Compound  Symmetry  Theory  Result
indium monofluoride  #63  HSE  computed band gap 1.23 eV
Mg9Zn2As4Te5  #166  r²SCAN+rVV10  energy of formation -0.80 eV per atom